First-principles data

Formula, Space group, Case, Theory, Result, observed
As3 Cd2 Ge2 P1(001) slab, C2, -, r²SCAN+rVV10, specific surface energy 0.80 J/m^2, -
Cu2 Ge5 P8 Zn1, C2, -, r²SCAN+rVV10, bulk elastic modulus 92 GPa, -
Mg1 O16 Sb8 Zn3, C222, -, r²SCAN+rVV10, density 5.67 g/cm³; decomposition energy (negative if stable) 0 meV atom⁻¹; cohesive energy E_c 4.30 eV/atom, -
indium oxide, C2/m, -, HSE06, computed smallest direct gap 2.60 eV; computed energy gap including spin-orbit interaction 2.52 eV, "In2O3 (bixbyite): band gap = 2.9 eV (direct, dipole-forbidden); In2O3 (cubic, Ia-3): band gap = 2.8 eV"
La1 O9 Pb1 Si3 Tl1, P1̄, temperature: 300, HSE06, phonon thermal conductivity along c at room temperature from Boltzmann transport calculations with the HSE06 hybrid functional 0.79 W/m·K, -
As3 Sb1 Sn2, Immm, -, LDA, V/N 23.0 Å^3/atom, -
Hf1 Te1, R3̄m, -, r²SCAN+rVV10, V/N 27.3 Å^3/atom, -
In1 Pt1 Sc1, P6̄2m, -, r2SCAN, elastic shear modulus 41 GPa; modulus of elasticity in tension 110 GPa, -
Ag1 S2 Sc1, R3̄m, -, HSE06, computed bandgap energy 2.46 eV, -
Be2 Ni2 Si1, P3m1, -, r2SCAN, density 5.17 g/cm³; decomposition energy (negative if stable) 66 meV atom⁻¹; cohesive energy E_c 4.69 eV/atom; density of states at the Fermi level 0.33 per eV per atom, -
Mo10 Pb1 Re2 S10 Se6 Th1, P1̄, -, r2SCAN, net magnetization 0.00 Bohr magnetons per atom, -
Li3Ti5Co3Ni2Ge5, C2, -, HSE06, computed smallest direct gap 1.48 eV, -